DFT results

We ran HSE on an ultrathin sheet of Sc2SbAsSTe5 (remark: doubtful) and found that its valence band maximum below the vacuum level is 5.3 eV.

We ran r2SCAN+SOC on Pd substituting for Ir in CaNb2Ir2 (I4/mmm) (1 in 10) and found that its DOS within ~0.4 eV of EF is 0.529 states/eV per atom.

We ran r²SCAN on the Rb3OI (11-20) surface (P6_3/mmc, hexagonal) (15.4 Å thin film) and found that its valence band maximum below the vacuum level is 1.7 eV.

When the neutral Cu interstitial (Cu_i) in In2Al4P5Sb (P3m1, trigonal) (36-atom host supercell, chemical potentials taken from the elemental phases) is calculated with PET-OMat-S (machine-learned potential), the formation energy E_f is 1.1 eV.

When the SrPS4 (010) surface (P-1, triclinic) (12.7 Å thin film) is calculated with r2SCAN+rVV10, the valence band maximum below the vacuum level is 6.7 eV.

When the TiAgAl2 (100) surface (I-4m2, tetragonal) (7.8 Å thin film) is calculated with HSE12, the work function φ is 4.2 eV.

When the Y3Rh2NiIn3 (10-10) surface (P-62m, hexagonal) (19.3 Å thin film) is calculated with HISS, the calculated VBM–CBM gap is 0.0 eV.

When Sc2InN (P6_3/mmc, hexagonal) is calculated with GGA-PBEsol, the formation energy from the elements is -1.3 eV/atom.

We ran SevenNet-0 (machine-learned potential) on V7Rh (I4/mmm) and found that its atomic volume is 14 A^3/atom.

When ZrHf2S (Cmcm, orthorhombic) is calculated with GGA-PBEsol, the bulk modulus K is 137 GPa.

We ran WC on CaLaS2 (P4/mmm, tetragonal) (remark: doubtful: it includes the strain energy of another functional's geometry) and found that its formation energy from the elements is -2.2 eV/atom.

We ran MS0 on Li3Ba2TaN4 (C2/c) and found that its hole conductivity effective mass (directional harmonic mean) is 1.723 mₑ.